First-principles data

According to r2SCAN shifted to the HSE06 gap, Rb2KF6 (Amm2) has a n(0) of 1.52, a high-frequency dielectric constant ε∞ of 2.36, an index of refraction n for 589 nm light of 1.56, a long-wavelength birefringence of 0.516, a double refraction for 589 nm light of 0.635 and a V-number of 15.

At the r2SCAN+rVV10 level, Ba6PN2 (C2/m) shows a n(Ba 5p) per atom summed over filled states of 6.0, a centre of gravity of the occupied Ba 5p states with respect to the top of the valence band of -13.93 eV, a n(P 3p) per atom summed over filled states of 4.8, a centre of gravity of the occupied P 3p states with respect to the top of the valence band of -1.89 eV, a n(N 2p) per atom summed over filled states of 4.7 and a centre of gravity of the occupied N 2p states with respect to the top of the valence band of -1.82 eV.

At the r2SCAN + spin-orbit coupling level, MnGa (I41/amd) shows a magnetocrystalline anisotropy constant of -0.10 MJ/m³ and a magnetic anisotropy energy (MAE) of -0.018 meV per magnetic atom. In the lab, MnGa (L1_0, P4/mmm) shows a magnetic anisotropy constant of 2.17 MJ/m³ (perpendicular anisotropy, highest reported value).

According to r2SCAN+rVV10 and r2SCAN, Ba4GeSiS8 (Pmc21) has an electron-polaron mass m_pol of 2.0 m0.